Calculated properties

DFT-HSE06 run on SnTl2ZnSb4 (space group I-42m, No. 121) finished: DOS near E_F (about ±0.2 eV) = 0.013 states/eV per atom
HISS+SOC run on AgGe (space group Cmcm, No. 63) finished: DOS near E_F (about ±0.2 eV) = 0.328 states/eV per atom
optB86b-vdW run on Zr3HfSc (space group Cm, No. 8) finished: DOS near E_F (about ±0.2 eV) = 1.446 states/eV per atom
WC run on rock-salt ZnSe, +3% isotropic strain within the (001) plane finished: DOS near E_F (about ±0.2 eV) = 0.372 states/eV per atom, Fermi-surface average of v_F = 4.578 10⁵ m/s
DFT-r2SCAN run on ZnCu2Au (space group I4/mmm, No. 139) finished: DOS near E_F (about ±0.2 eV) = 0.272 states/eV per atom, Fermi-surface average of v_F = 12.19 10⁵ m/s, directionally averaged bare plasma frequency = 8.851 eV, unscreened plasma energy in the basal plane = 8.735 eV, c-axis unscreened plasma energy = 9.080 eV, orientationally averaged ρλ figure of merit = 7.769 10⁻¹⁶ Ω m²
HISS run on Hf2Ge (space group I4/mcm), -2% biaxial strain in the (001) plane finished: DOS near E_F (about ±0.2 eV) = 0.329 states/eV per atom, avg. in-plane stress (+ = tension) = -5.875 GPa
HSE06+D3(BJ) run on Hf3SSe4Te (space group P3m1, No. 156), -1% strain applied along the [11-20] axis finished: DOS near E_F (about ±0.2 eV) = 0.122 states/eV per atom, strain energy = 0.918 meV/atom, uniaxial stress (+ tensile, − compressive) = -1.247 GPa
SG4 run on Ta2GeSi3 (space group C2) finished: DOS near E_F (about ±0.2 eV) = 0.284 states/eV per atom
DFT-PBEsol run on Pd5ScAs (space group P4/mmm, No. 123) finished: DOS near E_F (about ±0.2 eV) = 0.225 states/eV per atom, shear modulus (VRH average) = 66.79 GPa, Hill Young's modulus E_H = 177.2 GPa, c11 = 240.1 GPa, c12 = 142.7 GPa, c13 = 128.4 GPa
DFT-r2SCAN run on AlCoRuMn (space group F-43m, No. 216) finished: DOS near E_F (about ±0.2 eV) = 0.953 states/eV per atom, Fermi-surface average of v_F = 1.377 10⁵ m/s, spin polarization ratio near the Fermi energy = 85.03 %, shear modulus (VRH average) = 92.38 GPa, Hill Young's modulus E_H = 240.4 GPa, c11 = 257.9 GPa
AM05 run on SnAg5 (space group C2, No. 5) finished: DOS near E_F (about ±0.2 eV) = 0.270 states/eV per atom
DFT-PBEsol run on Al3Co4Mo (space group P4/mmm, No. 123) finished: DOS near E_F (about ±0.2 eV) = 0.466 states/eV per atom, spin polarization ratio near the Fermi energy = 68.90 %, shear modulus (VRH average) = 103.0 GPa, Hill Young's modulus E_H = 264.7 GPa, c11 = 366.1 GPa, c12 = 87.98 GPa
r²SCAN+SOC run on NbWAlCu (space group Pmm2) finished: DOS near E_F (about ±0.2 eV) = 0.621 states/eV per atom, Fermi-surface average of v_F = 3.193 10⁵ m/s
DFT-r2SCAN run on ordered Ti3In0.5Ga0.5 (space group P-6m2, No. 187), cell parameters taken from Ti6InBi finished: DOS near E_F (about ±0.2 eV) = 0.861 states/eV per atom
DFT-PBEsol run on Mo2Ti (space group Cmmm, No. 65) finished: DOS near E_F (about ±0.2 eV) = 1.098 states/eV per atom, shear modulus (VRH average) = 52.40 GPa, Hill Young's modulus E_H = 145.3 GPa, ν_VRH = 0.387, polycrystalline P-wave velocity = 5.712 km s⁻¹, speed of sound (shear waves, polycrystal) = 2.455 km s⁻¹
LAK run on CrVMoWC2 (space group P4mm, No. 99), cell parameters taken from NbMoVCrC2 finished: DOS near E_F (about ±0.2 eV) = 0.534 states/eV per atom
DFT (LDA) run on Mo2Ti2C3 (space group C2/m, No. 12), under biaxial strain of +2.25% in the (001) plane, other dimensions fixed finished: DOS near E_F (about ±0.2 eV) = 0.426 states/eV per atom
DFT-PBEsol run on NbTe (space group P-6m2, No. 187) finished: DOS near E_F (about ±0.2 eV) = 0.686 states/eV per atom, Fermi-surface average of v_F = 4.484 10⁵ m/s
GAM run on AlZn2CaSi (space group I-4m2, No. 119) finished: DOS near E_F (about ±0.2 eV) = 0.185 states/eV per atom
DFT-r2SCAN run on PtNiCuAl3 (space group P4mm) finished: DOS near E_F (about ±0.2 eV) = 0.295 states/eV per atom
DFT-r2SCAN run on HgSn3Te3Se (space group Amm2), on the lattice of PbSn3Te3Se finished: DOS near E_F (about ±0.2 eV) = 0.064 states/eV per atom
HSEsol run on InBa2Si3 (space group Cm, No. 8) finished: DOS near E_F (about ±0.2 eV) = 0.265 states/eV per atom
optB88-vdW run on ordered Mg0.25Cd0.75Se (space group C2/m, No. 12) finished: DOS near E_F (about ±0.2 eV) = 0.167 states/eV per atom
WC run on LaBiRuAlO6 (space group R3) finished: DOS near E_F (about ±0.2 eV) = 0.445 states/eV per atom, spin polarization ratio near the Fermi energy = -87.29 %, largest local magnetic moment (spin contribution) = 0.552 μB